Computed values

rSCAN run on ordered InP0.875As0.125 (space group Cm, monoclinic) (remark: doubtful) finished: electron effective mass = 0.22 mₑ
DFT-PBE run on InLiMg6O8 (space group P4/mmm, tetragonal) finished: electron effective mass = 0.38 mₑ
revPBE+D3(BJ) run on Lu2MgO4 (space group I4/mmm, tetragonal) finished: electron effective mass = 0.36 mₑ
DFT-PBEsol run on lithium niobate-type zinc metagermanate, +1% equibiaxial strain in (0001) finished: electron effective mass = 0.21 mₑ
DFT-PBE run on Cd2SSe (space group P-4m2), -1.2% biaxial strain in the (001) plane finished: electron effective mass = 0.08 mₑ
DFT-PBE run on Al2Ga6NP7 (space group Pm, monoclinic), +0.8% equibiaxial strain in (100) finished: electron effective mass = 0.14 mₑ
rev-vdW-DF2 run on ordered Ge0.5Sn0.5BrI (space group R3m, rhombohedral), [1-100] axis strained uniaxially by +1.2% finished: electron effective mass = 0.36 mₑ
DFT-PBEsol run on ordered In0.5Al0.5Sb (space group P3m1, trigonal), [11-20] axis strained uniaxially by -1% finished: electron effective mass = 0.04 mₑ
DFT-PBEsol run on 4H-silicon carbide (space group P63mc, hexagonal), -2.4% equibiaxial strain in (0001) finished: electron effective mass = 0.34 mₑ [experiment: unstrained SiC (4H, P63mc): electron mass = 0.36 m_e (300 K)]
r2SCAN+D3(BJ) run on F2HP (space group P212121, orthorhombic) (remark: doubtful) finished: electron effective mass = 0.77 mₑ
DFT-PBEsol run on AlBN5Sc3 (space group Cm, monoclinic) finished: electron effective mass = 0.54 mₑ
DFT-r2SCAN run on C3Si2Sn (space group P63mc, hexagonal) finished: electron effective mass = 0.62 mₑ